First-principles data

According to r2SCAN+rVV10, monoclinic Sb2Se7V (C2/m, monoclinic) has an enthalpy of formation of -0.3 eV per atom. At the r²SCAN level, monoclinic CoFe2IrScY (Cm, monoclinic) shows a magnetic moment per atom of 1.0 Bohr magnetons per atom. At the r2SCAN+U level, hexagonal F2Mn (P-6m2, hexagonal) shows an enthalpy of formation of -2.8 eV per atom. Experiment gives F2Mn (P42/mnm) a formation enthalpy of -795 kJ/mol (single crystal, 298 K). At the r2SCAN+rVV10 level, monoclinic BiTa2V (Pm, monoclinic) shows a calculated density of 12.09 g/cm^3, a decomposition energy ΔE_d (compound minus competing phases) of 72 meV atom⁻¹, a cohesive energy of the solid of 6.02 eV per atom and a total DOS at the Fermi energy of 0.87 per eV per atom. According to r²SCAN, tetragonal Fe4Ni3PtSi16 (P4/mmm, tetragonal) has a K_0 of 187 GPa. At the r²SCAN level, orthorhombic Fe2Mg8O11 (C222, orthorhombic) shows a G of 98 GPa and an E-modulus of 245 GPa. At the r²SCAN level, tetragonal FeGeSn2 (P42/mnm, tetragonal) shows a magnetic moment per atom of 0.6 Bohr magnetons per atom. At the r²SCAN level, orthorhombic CoFe6Ni16O40Si7 (Imm2, orthorhombic) shows a magnetic moment per atom of 0.6 Bohr magnetons per atom.